Simulation summary

With r2SCAN+SOC, we obtain for a (001)-oriented NbBa2Li3N4 surface (C2/c) (4.8 Å slab) a CBM depth below vacuum of 0.84 eV.
Calculations on a (110)-oriented Co2TiSc surface (P4/mmm) (8.4 Å slab) with PBEsol yield a mean density of states in a window of roughly ±0.2 eV centred on E_F of 0.820 states/eV per atom and a largest on-site spin moment of 0.000 Bohr magnetons.
Calculations on the point defect Mn_Fe (site 1 of 3) in Ni2Co5Fe3 (Cm) (1 of 9 replaced) with BEEF-vdW yield a mean density of states in a window of roughly ±0.4 eV centred on E_F of 1.204 states/eV per atom, a spin polarization near E_F of -36.60 %, a cell spin magnetic moment of 49.14 Bohr magnetons and a largest on-site spin moment of 2.460 Bohr magnetons.
Calculations on LaCuO3 (R-3c) with mBEEF yield a mean density of states in a window of roughly ±0.4 eV centred on E_F of 0.249 states/eV per atom.